First-principles data

We ran SOGGA on triclinic CdAlGaSe3Te (P1) ((100) biaxial strain, ε = -1.5%) and found that its atomic volume is 26.1 Å^3/atom.
We ran DFT (PBEsol) on Ga3AlN2P2 (Amm2) and found that its atomic volume is 15.2 Å^3/atom.